Relaxed structures from a DFT study of the aqueous cleavage of the Si-N bond of Si(NH2)F2-N(SiH3)2 (a cluster model of silicon nitride) by H3PO4 with H3O⁺; 3 further explicit waters, its parts already together

They can include metastable forms and fragments. Learned potentials proposed many of the starting structures.

The reactants' complex (2 F, 20 H, 2 N, 8 O, 1 P and 3 Si atoms, charge +1, singlet), relaxed in B3LYP-D4 in a continuum of water:
36
pbc="F F F"
N -0.236 0.166 2.14
Si 0.11 -1.448 1.421
F -1.236 -2.051 0.834
F 0.265 -2.269 2.805
N 1.537 -1.71 0.58
Si 3.061 -1.853 1.463
Si 1.624 -2 -1.161
O -0.061 1.295 -2.8
P -0.069 1.301 -1.245
O -1.117 2.386 -0.79
O 1.363 1.852 -0.937
O -0.375 -0.018 -0.604
O -2.811 -0.985 -1.606
O -2.183 0.367 -3.86
O 1.879 1.991 1.627
O -2.601 1.425 1.162
H -1.115 0.6 1.772
H -0.344 0.105 3.162
H 4.132 -1.338 0.58
H 3.352 -3.259 1.828
H 2.961 -1.024 2.687
H 2.052 -0.808 -1.918
H 2.682 -3.032 -1.315
H 0.348 -2.542 -1.666
H 1.781 2.884 1.997
H -1.732 2.079 -0.055
H 0.535 0.856 1.97
H 1.598 1.923 0.04
H -3.532 -0.618 -1.072
H -1.988 -0.721 -1.138
H -2.829 1.062 -4.06
H -2.555 -0.133 -3.084
H 2.765 1.693 1.891
H -0.924 0.95 -3.255
H -3.298 0.826 0.846
H -3.04 2.048 1.763

The products' complex (2 F, 20 H, 2 N, 8 O, 1 P and 3 Si atoms, charge +1, singlet), relaxed in B3LYP-D4 in a continuum of water:
36
pbc="F F F"
N -1.804 -0.264 -2.051
Si -0.112 0.561 -1.673
F 1.379 1.315 -1.378
F -0.595 1.814 -2.591
N 2.124 1.187 1.415
Si 2.939 -0.423 1.093
Si 3.009 2.473 2.371
O -1.958 -1.035 1.08
P -1.266 0.346 1.26
O -0.335 0.452 2.415
O -2.426 1.388 1.367
O -0.484 0.665 -0.058
O -3.846 1.521 -0.82
O -0.536 -3.105 0.847
O 0.608 -0.775 -2.338
O -0.069 -3.407 -1.785
H -1.928 -0.432 -3.054
H -1.914 -1.172 -1.587
H 3.417 -0.889 2.408
H 4.043 -0.139 0.158
H 1.904 -1.297 0.518
H 4.317 2.644 1.71
H 3.132 1.931 3.736
H 2.168 3.682 2.302
H 0.144 -2.492 -2.077
H 1.199 0.976 1.894
H -2.596 0.326 -1.743
H -3.025 1.464 0.554
H 1.84 1.564 0.491
H -0.355 -3.246 -0.123
H -4.763 1.212 -0.742
H 0.334 -2.972 1.256
H -1.347 -1.876 0.995
H -3.908 2.415 -1.197
H 1.577 -0.758 -2.373
H -0.866 -3.653 -2.279

An intermediate (2 F, 20 H, 2 N, 8 O, 1 P and 3 Si atoms, charge +1, singlet), relaxed in B3LYP-D4 in a continuum of water:
36
pbc="F F F"
N -0.165 0.25 1.918
Si 0.495 -1.108 0.853
F 2.121 -1.209 0.668
F 0.61 -2.078 2.228
N -0.624 -2.144 0.056
Si -1.173 -1.808 -1.579
Si -1.234 -3.546 0.928
O 0.395 2.129 -1.932
P 1.317 1.08 -1.264
O 2.332 1.757 -0.302
O 2.103 0.434 -2.413
O 0.448 0.076 -0.5
O -2.546 1.312 0.709
O 3.064 -1.855 -2.027
O 1.076 2.926 1.593
O -1.001 3.354 -0.166
H -0.322 -0.044 2.887
H 0.434 1.096 1.947
H -2.007 -0.584 -1.658
H -2.02 -2.952 -1.995
H -0.056 -1.707 -2.544
H -2.253 -4.192 0.068
H -0.174 -4.545 1.205
H -1.894 -3.162 2.197
H 1.485 3.644 2.101
H 1.916 2.263 0.491
H -1.076 0.591 1.539
H 2.498 -0.526 -2.266
H -2.858 0.77 -0.035
H -3.333 1.476 1.253
H 2.51 -2.537 -2.441
H 2.971 -1.999 -1.069
H 0.316 3.313 1.099
H -0.195 2.67 -1.283
H -1.676 2.697 0.148
H -1.482 4.159 -0.413

An intermediate (2 F, 20 H, 2 N, 8 O, 1 P and 3 Si atoms, charge +1, singlet), relaxed in B3LYP-D4 in a continuum of water:
36
pbc="F F F"
N -0.267 -1.683 2.025
Si 0.838 -0.878 0.716
F 1.803 -2.181 0.793
F 1.025 0.397 1.699
N 2.093 -0.086 -0.513
Si 2.631 -1.208 -1.851
Si 3.501 0.763 0.284
O -1.145 0.441 -2.387
P -1.591 -0.064 -0.981
O -2.688 -1.106 -1.313
O -0.366 -0.886 -0.404
O -1.978 1.006 -0.019
O 0.852 2.037 -1.972
O -3.873 -2.043 0.732
O -0.358 3.244 0.082
O -2.712 -0.174 2.342
H 0.226 -1.846 2.91
H -1.11 -1.116 2.251
H 3.827 -1.916 -1.356
H 2.955 -0.341 -3
H 1.524 -2.131 -2.156
H 3.047 2.104 0.686
H 3.924 -0.072 1.424
H 4.565 0.84 -0.74
H 1.589 0.688 -1.009
H -3.201 -1.5 -0.499
H -0.612 -2.599 1.715
H -3.595 -1.41 1.441
H 1.298 2.573 -2.645
H -0.371 1.102 -2.352
H -4.838 -1.968 0.674
H -1.014 2.509 0.118
H 0.487 2.655 -1.28
H -0.876 4.043 -0.093
H -3.059 0.353 3.078
H -2.53 0.451 1.602

An intermediate (2 F, 20 H, 2 N, 8 O, 1 P and 3 Si atoms, charge +1, singlet), relaxed in B3LYP-D4 in a continuum of water:
36
pbc="F F F"
N -0.925 -2.202 1.297
Si -0.011 -1.178 -0.039
F 1.345 -1.138 0.96
F 0.497 -2.595 -0.779
N 0.955 -0.133 -1.358
Si 2.334 -1.018 -2.15
Si -0.052 0.804 -2.549
O -2.716 1.512 1.419
P -1.245 1.328 1.541
O -0.478 2.661 1.198
O -0.878 0.91 3.011
O -0.671 0.273 0.581
O -3.616 -0.148 -0.508
O 1.926 2.12 0.232
O -1.478 -1.253 -1.134
O 1.626 0.298 3.283
H -1.944 -2.206 1.175
H -0.628 -3.183 1.302
H 3.141 -1.696 -1.124
H 3.135 0.029 -2.823
H 1.773 -1.941 -3.153
H 0.869 1.813 -3.12
H -0.492 -0.128 -3.603
H -1.169 1.465 -1.86
H -1.626 -2.057 -1.658
H 0.458 2.523 0.856
H -0.749 -1.838 2.24
H 0.109 0.72 3.169
H -3.975 0.364 -1.25
H -3.377 0.517 0.193
H 2.368 2.827 -0.266
H 2.549 1.871 0.934
H 1.721 -0.206 2.45
H 1.4 0.613 -0.779
H -2.403 -0.785 -0.886
H 2.226 1.056 3.196

An intermediate (2 F, 20 H, 2 N, 8 O, 1 P and 3 Si atoms, charge +1, singlet), relaxed in B3LYP-D4 in a continuum of water:
36
pbc="F F F"
N -0.873 -2.23 1.323
Si 0.001 -1.212 -0.057
F 1.389 -1.157 0.932
F 0.566 -2.633 -0.77
N 0.975 -0.143 -1.374
Si 2.339 -1.018 -2.189
Si -0.091 0.762 -2.532
O -2.708 1.471 1.309
P -1.232 1.333 1.51
O -0.503 2.684 1.154
O -0.943 0.997 3.016
O -0.582 0.265 0.636
O -3.541 -0.078 -0.512
O 1.909 2.166 0.208
O -1.432 -1.257 -1.066
O 1.507 0.199 3.308
H -1.88 -2.041 1.362
H -0.77 -3.239 1.179
H 3.175 -1.692 -1.184
H 3.127 0.028 -2.882
H 1.766 -1.943 -3.183
H 0.799 1.761 -3.169
H -0.578 -0.179 -3.556
H -1.169 1.453 -1.812
H -1.522 -2.035 -1.636
H 0.437 2.561 0.815
H -0.499 -2.028 2.255
H 0.024 0.73 3.198
H -3.837 0.438 -1.283
H -3.263 0.596 0.233
H 2.353 2.874 -0.288
H 2.529 1.925 0.916
H 1.607 -0.28 2.458
H 1.419 0.606 -0.802
H -2.65 -0.606 -0.787
H 2.151 0.924 3.271

An intermediate (2 F, 20 H, 2 N, 8 O, 1 P and 3 Si atoms, charge +1, singlet), relaxed in B3LYP-D4 in a continuum of water:
36
pbc="F F F"
N 0.075 1.131 -1.653
Si -1.021 0.473 -0.224
F -2.362 0.612 -1.226
F -1.235 2.046 0.334
N -2.24 -0.169 1.183
Si -1.515 -0.087 2.855
Si -3.151 -1.708 0.859
O 1.371 -2.022 -1.887
P 0.289 -2.266 -0.83
O -0.232 -3.697 -1.175
O 0.892 -2.266 0.607
O -0.849 -1.246 -0.882
O 2.625 1.491 0.349
O 1.548 3.629 -0.961
O 0.305 0.17 0.842
O 3.267 -0.542 -1.339
H 0.424 2.083 -1.459
H 0.905 0.57 -1.86
H -2.677 -0.264 3.761
H -0.914 1.233 3.096
H -0.599 -1.224 3.034
H -4.248 -1.747 1.852
H -3.693 -1.693 -0.508
H -2.222 -2.831 1.093
H 2.197 -1.366 -1.642
H -0.96 -4.052 -0.633
H -0.462 1.181 -2.524
H 0.784 -1.298 0.944
H 3.271 1.706 1.038
H 2.37 2.347 -0.076
H 2.069 4.096 -1.633
H 1.168 4.329 -0.406
H 3.038 0.222 -0.743
H 1.107 0.743 0.783
H -2.964 0.566 1.172
H 3.64 -0.151 -2.145

An intermediate (2 F, 20 H, 2 N, 8 O, 1 P and 3 Si atoms, charge +1, singlet), relaxed in B3LYP-D4 in a continuum of water:
36
pbc="F F F"
N -0.209 2.729 -1.077
Si -0.276 0.9 -0.434
F 1.124 1.2 0.444
F -1.487 0.591 -1.554
N -1.393 1.313 0.903
Si -0.734 1.806 2.422
Si -3.093 1.073 0.677
O 2.049 -1.859 0.537
P 0.56 -2.128 0.16
O 0.476 -3.011 -1.119
O -0.01 -3.024 1.277
O -0.228 -0.852 -0.013
O -0.17 -2.059 3.618
O 3.362 -0.284 -1.097
O 0.914 0.515 -1.884
O 0.16 -1.638 -3.321
H 0.361 2.841 -1.921
H 0.178 3.365 -0.374
H 0.11 3.025 2.315
H 0.104 0.757 3.07
H -1.843 2.11 3.361
H -3.44 -0.327 0.318
H -3.665 1.959 -0.371
H -3.795 1.387 1.948
H -0.745 -1.637 -3.676
H 0.339 -2.521 -1.994
H -1.145 3.079 -1.304
H -0.078 -2.622 2.23
H -0.008 -1.099 3.579
H -1.071 -2.146 3.971
H 3.919 -0.727 -1.758
H 3.938 0.364 -0.657
H 2.592 -1.276 -0.083
H 1.855 0.309 -1.635
H 0.615 -0.206 -2.5
H 0.733 -1.908 -4.058
